DFT results

## 2H-copper scandium oxide in #194, V_{O}⁰ center, 32-atom cell, μ_i = μ_i(pure element)
DFT (LDA) results
remark: doubtful: it includes the strain energy of another functional's geometry
formation energy E_f: 6.10 eV

## bcc vanadium metal, Vac_{V}⁰ center, 32-atom cell, μ_i = μ_i(pure element)
PET-MAD-S 1.6 (machine-learned potential) results
formation energy E_f: 2.62 eV
experiment: V (bcc, Im-3m): vacancy formation energy = 2.1 eV

## TaNbC in P2/m, neutral Nb vacancy, 24-atom cell, from the pure elements
SevenNet-0 (machine-learned potential) results
formation energy E_f: 3.88 eV

## α-quartz SiO2 in P3121, neutral Li interstitial, 27-atom cell, Si-rich
DFT-PBEsol results
remark: doubtful: it includes the strain energy of another functional's geometry
formation energy E_f: 1.15 eV